{"compound": "LaGaSi", "space_group": "C2/m", "method": "r2SCAN+D4+SOC", "density of states within about 0.2 eV of the Fermi energy [states/eV per atom]": 0.397}
{"compound": "Cd4S2SeTe", "space_group": "I-42m", "method": "DFT (PBEsol)", "remark": "doubtful", "direction-averaged optical dielectric constant": 7.743, "lattice thermal conductivity at 300 K, averaged over x, y and z [W m⁻¹ K⁻¹]": 5.150, "lattice thermal conductivity κ⊥ (normal to c) at 300 K [W m⁻¹ K⁻¹]": 5.416, "c-axis component of the lattice thermal conductivity tensor at 300 K [W m⁻¹ K⁻¹]": 4.616, "isotropic average of the lattice thermal conductivity tensor at 300 K in the absence of isotopic disorder [W m⁻¹ K⁻¹]": 5.231, "static refractive index n(0) averaged over directions": 2.783}